Calculated properties

SevenNet-l3i5+D3(BJ) (machine-learned potential) gives BiCa₂F₂SbSe₄ (space group #74) an energy of formation of -1.75 eV per atom.
PBEsol predicts that InSbSnS (space group R3m) has an energy of formation of -0.20 eV per atom.
r2SCAN gives CoAuCuSn3 (space group P-3m1) an energy of formation of -0.01 eV per atom.
PBEsol gives Pb₂SSeSnTe (space group #63) an energy of formation of -0.39 eV per atom.
BLYP predicts that Al₂InMnS₈Zn₂ (space group #12) (remark: doubtful: it includes the strain energy of another functional's geometry) has an energy of formation of -0.81 eV per atom.
rVV10 predicts that BiOS₂Sb (space group #129) has an energy of formation of -0.79 eV per atom.
SOGGA gives Al₂CoPd₃Pt₃ (space group #8) (remark: doubtful: it includes the strain energy of another functional's geometry) an energy of formation of -0.52 eV per atom.
MACE-MPA-0 (machine-learned potential) gives Sr2SnO2S2 (space group C2/m) an energy of formation of -1.98 eV per atom.
r2SCAN gives Cl₁₆Ge₃Sn₃ (space group #1) (remark: doubtful: it includes the strain energy of another functional's geometry) an energy of formation of -0.96 eV per atom.
r2SCAN gives AgMg₄SrZn₂ (space group #166) an energy of formation of -0.08 eV per atom.
MS0 predicts that HfTeH2 (space group R3m) has an energy of formation of -0.58 eV per atom.
PBEsol predicts that CSc₂ (space group #164) has an energy of formation of -0.47 eV per atom.
rMS-RPBEl predicts that SrAgAl5Ga (space group P4mm) has an energy of formation of -0.22 eV per atom.
vdW-DF-cx gives Al₃As₂P (space group #186) (remark: doubtful: it includes the strain energy of another functional's geometry) an energy of formation of -0.49 eV per atom.
WC gives HfMo₂O₁₀Zr (space group #2) (remark: doubtful: it includes the strain energy of another functional's geometry) an energy of formation of -2.58 eV per atom.
PBEsol predicts that Ti2Cu3NiAl2 (space group Pn-3m) has an energy of formation of -0.41 eV per atom.